Simulation summary

| formula | case | functional | remark | result |
|---|---|---|---|---|
| bare Ir(111) | C atom (bonded to 3 H and N; one of 8 alike) of intact adsorbed Hf(NMe2)4, coverage 0.98 per nm² | RPBE ΔSCF on r²SCAN+rVV10 geometries | not checked against measurements | core-level C 1s binding-energy shift (relative to C bonded to 3 H and N in gaseous Hf(NMe2)4, a mean over 8 such atoms, after adding the adsorbate-free surface's work function) -0.85 eV |
| α-cristobalite SiO2(101) with 2.4 OSiMe3 and 2.4 OH per nm² | C atom (in a molecule with no bond to the surface; bonded to 3 H and O; C-O 1.39 Å; one of 3 alike) of intact adsorbed Hf(OMe)4, coverage 0.61 per nm² | PBEsol ΔSCF on r²SCAN+rVV10 geometries | not checked against measurements; one of several forms of this termination | binding-energy shift of the C 1s photoemission line relative to C attached to 3 H and one O in gaseous tetramethoxyhafnium -0.49 eV |
| uncovered (111) face of In2O3 in its bixbyite form | C atom (bonded to H and 2 C) of intact adsorbed hexafluoroacetylacetone (enol), 0.56 nm⁻² coverage | PBEsol ΔSCF on r²SCAN+rVV10 geometries | not checked against measurements | ΔEB(C 1s) relative to C bound to H and 2 C in gaseous H(hfac) -2.37 eV |
| bare TiSi2 (001) substrate (C54 phase) | C atom (in CH3AlCl2; bonded to 3 H and Al, and to Ti of the surface) of reacted AlMeCl2 (inserted into a surface bond), 0.64 nm⁻² coverage | PBEsol ΔSCF on r²SCAN+rVV10 geometries | not checked against measurements; the thin slab distorts; the surface is metastable, as it has a lower form; other products may be lower | core-level C 1s binding-energy shift (relative to C bonded to 3 H and Al in gaseous AlMeCl2, after adding the adsorbate-free surface's work function) -2.52 eV |